First-principles data

According to r2SCAN, an In atom (bonded to 5 O at 2.07 to 2.35 Å) in a-InGaZnO4 (cooling rate 3 K/ps) (sample 5, generated by quenching, no defect introduced) (remark: such values missed their lab check, which had only other elements; a learned potential made the glass) has a C_Q (e²qQ/h) of ¹¹⁵In of 185 MHz and an electric-field-gradient (EFG) asymmetry η of 0.23.

At the LAK on r2SCAN geometries level, an In atom (bonded to 6 O and 1 H; to 7 O without the defect; 2.45 Å from the defect) at interstitial H (charge -1; as H on metal; nearest metals In at 1.9 Å, In at 2.2 Å, In at 2.5 Å, In at 2.6 Å and Zn at 3.2 Å) in amorphous In-Ga-Zn oxide (In:Ga:Zn = 4:1:1) (remark: such values missed their lab check, which had only other elements; a learned potential made the glass; usually not the lowest form at this charge; includes a lasting rearrangement of the glass) shows a C_Q (e²qQ/h) of ¹¹⁵In of -138 MHz.

According to LAK on r2SCAN geometries, an In atom (bonded to 4 O; to 5 O without the defect; 3.67 Å from the defect) at an O vacancy holding one H (charge +1; as H on metal; the missing O was bonded to 4 In; nearest metals In at 2.0 Å, In at 2.5 Å, In at 2.6 Å, In at 3.0 Å and In at 3.7 Å) in amorphous form of In2O3 (remark: such values missed their lab check, which had only other elements; a learned potential made the glass) has a C_Q (e²qQ/h) of ¹¹⁵In of 214 MHz.

According to LAK on r2SCAN geometries, an In atom (bonded to 6 O at 2.10 to 2.32 Å) (the lower in coupling of 2 such) in a-In–Ga–Zn–O with cation ratio In:Ga:Zn = 10:1:1 (sample 2, generated by quenching, no defect introduced) (remark: such values missed their lab check, which had only other elements; a learned potential made the glass) has a C_Q (e²qQ/h) of ¹¹⁵In of -161 MHz.

According to r2SCAN, an In atom (bonded to 5 O; 3.14 Å from the defect) at an O vacancy holding two H (charge +2; as one H on metal and a hydroxyl; the missing O was bonded to 3 In; nearest metals In at 1.9 Å, In at 2.1 Å, In at 2.3 Å, In at 3.1 Å and Ga at 3.3 Å) in a-In–Ga–Zn–O with cation ratio In:Ga:Zn = 2:1:1 (remark: such values missed their lab check, which had only other elements; a learned potential made the glass) has a C_Q (e²qQ/h) of ¹¹⁵In of -125 MHz and an electric-field-gradient (EFG) asymmetry η of 0.68.

According to HSE06 on r2SCAN geometries, an In atom (bonded to 6 O; 2.54 Å from the defect) at interstitial H (charge +1; as a hydroxyl; nearest metals Ga at 2.5 Å, In at 2.5 Å, In at 2.6 Å, Ga at 2.7 Å and In at 2.8 Å) in a-In–Ga–Zn–O with cation ratio In:Ga:Zn = 4:2:3 (remark: such values missed their lab check, which had only other elements; a learned potential made the glass) has a C_Q (e²qQ/h) of ¹¹⁵In of -135 MHz.

According to HSE06 on r2SCAN geometries, an In atom (bonded to 5 O and 1 H; to 6 O without the defect; 1.89 Å from the defect) at an O vacancy holding one H (charge -1; as H on metal; the missing O was bonded to 2 In, 1 Ga and 1 Zn; nearest metals In at 1.8 Å, In at 1.9 Å, In at 2.7 Å, In at 3.3 Å and Ga at 3.6 Å) in a-In–Ga–Zn–O with cation ratio In:Ga:Zn = 5:1:3 (remark: such values missed their lab check, which had only other elements; a learned potential made the glass; it may ionize in a larger cell; metals trap two of the electrons, and in HSE06 such forms are almost never as stable as charge +1) has a C_Q (e²qQ/h) of ¹¹⁵In of 192 MHz.